Simulation summary

HSE06 gives SrGdSiN3 (Cmce) a calculated smallest valence-to-conduction band separation at the same k-point of 3.34 eV and a calculated band gap with SOC of 3.06 eV.

r²SCAN predicts that a (010)-oriented Sc2HfGe3 surface (Cmcm, #63) has a workfunction of 3.1 eV.

r2SCAN+U gives CoVO4 (Imma, #74) a crystallographic density Dx of 5.14 g cm⁻³.

HSE06, as a correction to r2SCAN+rVV10 gives a (0001)-oriented Li2ZnO2 surface (P63/mmc, #194) (remark: from the mean of two faces 2.1 eV apart; the crystal distorts in a learned potential) a HSE06 ionization potential of 5.63 eV and an electron affinity (EA) from the HSE06 hybrid functional of 2.25 eV.

HSE06 predicts that CaNdGa3O7 (P21, #4) (remark: without spin-orbit coupling) has a min[E_CB2(k) − E_CB1(k)] for k near the CBM (HSE06, up to 5 eV) of 1.46 eV.

RPBE predicts that a (010)-oriented Fe8Ga surface (C2/m, #12) (remark: on (010), next to Fe) has a dissociation barrier of adsorbed N2 (RPBE) of 1.13 eV, a RPBE energy barrier for dissociative chemisorption of N2(g) of 0.66 eV, a RPBE dissociative adsorption energy of N2 (adjacent fragments) of -1.55 eV and a N2 dissociation TS energy (RPBE) of 0.66 eV.

r2SCAN+rVV10 predicts that La4YON4 (C2/m, #12) has an incompressibility of 139 GPa.

r2SCAN+rVV10 predicts that As2O5 (P212121, #19) has a net magnetization of 0.0 Bohr magnetons per atom.

HSE06 gives AuHf2(PO4)3 (C2, #5) a calculated electronic band gap of 4.8 eV.

r²SCAN gives Nb15AlC16 (Im-3m) an elastic shear modulus of 204 GPa and a Young's modulus (Y) of 501 GPa.

r²SCAN gives alpha-TeO2 (P41212, #92) an incompressibility of 40 GPa. In experiments on it, the bulk modulus is 43.73 GPa (tetragonal, 298 K, adiabatic, Hill average from single-crystal constants, ultrasonic pulse).

r2SCAN+rVV10 predicts that Li2InAlTeSe3 (Pc, #7) has a net magnetization of 0.0 Bohr magnetons per atom.